Simulation summary

## Sc₃In₂Al₃N₈ (P3m1, No. 156)
HSE06 results
formation energy: -1.12 eV per atom

## Ag₅PdAl₉ (R3, No. 146)
PET-MAD-S 1.6 (machine-learned potential) results
formation energy: -0.09 eV per atom

## YW₄Cu₃O₁₂ (Im-3, No. 204)
r2SCAN results
formation energy: -1.81 eV per atom

## ZnCdSnGeAs4 (P1)
r2SCAN+rVV10 results
remark: doubtful: it includes the strain energy of another functional's geometry
formation energy: -0.17 eV per atom

## BaSrMgS₂Br₂ (Cmcm, No. 63)
PET-MAD-S 1.6 (machine-learned potential) results
formation energy: -2.27 eV per atom

## ZrNbAlC (P-3m1, No. 164)
r2SCAN results
formation energy: -0.68 eV per atom

## Ag2Au6Al (Immm)
AM05 results
remark: doubtful: it includes the strain energy of another functional's geometry
formation energy: -0.13 eV per atom

## Hf₃S₂Se₃Te (Cm, No. 8)
r2SCAN+SOC results
remark: doubtful: it includes the strain energy of another functional's geometry
formation energy: -1.53 eV per atom

## Ca₅Au₄Ge (P4/mmm, No. 123)
optB88-vdW results
remark: doubtful: it includes the strain energy of another functional's geometry
formation energy: -0.84 eV per atom

## BaRu₂O₈ (C2/m, No. 12)
LDA results
remark: doubtful: it includes the strain energy of another functional's geometry
formation energy: -1.45 eV per atom

## TiMnFePt (F-43m, No. 216)
PBEsol results
formation energy: -0.37 eV per atom

## HfPdCu (P4/mmm)
r2SCAN+SOC results
remark: doubtful: it includes the strain energy of another functional's geometry
formation energy: -0.54 eV per atom

## Bi₇SbS₁₂ (Pm, No. 6)
r2SCAN+D3(BJ) results
formation energy: -0.49 eV per atom

## Ti5Cu2Ni (I4/mmm)
HSE06 results
formation energy: 0.07 eV per atom

## Pb₄AsI₅ (C2/m, No. 12)
PBEsol results
formation energy: -0.63 eV per atom

## Cu₅NiAl₆ (P2/m, No. 10)
PBEsol results
formation energy: -0.27 eV per atom

## Ti₂ZrMoTe₈ (P2/m, No. 10), sheet, 1-layer-thick film
rVV10 results
remark: not the ground state
formation energy: -0.40 eV per atom

## Pb₆S₂Se₃Te (C2/m, No. 12)
r2SCAN results
formation energy: -0.64 eV per atom

## SrPtIn (Pnma)
MACE-MPA-0 (machine-learned potential) results
formation energy: -0.78 eV per atom

## MnRh₆Al₅ (Cmmm, No. 65)
LDA results
remark: doubtful: it includes the strain energy of another functional's geometry
formation energy: -0.95 eV per atom

## SrCd₂ (Imma, No. 74)
HSE06 results
formation energy: -0.34 eV per atom

## Zr₂NbCN₂ (I4/mmm, No. 139)
TM results
remark: doubtful: it includes the strain energy of another functional's geometry
formation energy: -1.46 eV per atom

## Ca2Ta3NbRu6 (I4mm)
PBEsol results
formation energy: -0.24 eV per atom

## LaScAl₂O₆ (Imm2, No. 44)
LDA results
remark: doubtful: it includes the strain energy of another functional's geometry
formation energy: -3.63 eV per atom

## MgRuRhSi (F-43m, No. 216)
AM05 results
remark: doubtful: it includes the strain energy of another functional's geometry
formation energy: -0.60 eV per atom

## Ba3PbO5 (P-43m)
MS1 results
formation energy: -2.15 eV per atom

## Rb₂CaCl₂I₂ (I4/mmm, No. 139)
optB88-vdW results
remark: doubtful: it includes the strain energy of another functional's geometry
formation energy: -2.35 eV per atom

## BaY2NiO5 (Immm)
r2SCAN results
remark: not the ground state
formation energy: -3.05 eV per atom

## CdPbP2 (I-42d)
MS-PBEl results
formation energy: 0.12 eV per atom

## Co5Ni2 (C2/m)
r2SCAN+rVV10 results
remark: doubtful: it includes the strain energy of another functional's geometry
formation energy: -0.02 eV per atom

## InSiS₃ (C2/m, No. 12)
rev-vdW-DF2 results
formation energy: -0.64 eV per atom

## YScFe₂CGe₂ (Cm, No. 8)
HSE06 results
remark: doubtful: it includes the strain energy of another functional's geometry
formation energy: -0.24 eV per atom